Computed values

BaAlTaO5 (space group C2/c); r2SCAN; Bader volume averaged over Ba sites: 23.1 Å^3; Bader volume averaged over Al sites: 3.7 Å^3; Bader volume averaged over Ta sites: 9.0 Å^3; Bader volume averaged over O sites: 15.4 Å^3
C12H18O5 (space group P-1); r2SCAN+rVV10; Bader volume averaged over C sites: 7.8 Å^3; Bader volume averaged over H sites: 6.1 Å^3; Bader volume averaged over O sites: 14.6 Å^3